## YSc4InN6 [Cm]
AM05 results
remark: doubtful: it includes the strain energy of another functional's geometry
formation energy: -1.8 eV/atom

## Mg2Hg3STe4 [Cm]
PET-MAD-S 1.6 (machine-learned potential) results
remark: without LO-TO splitting
highest zone-center phonon frequency: 294 cm-1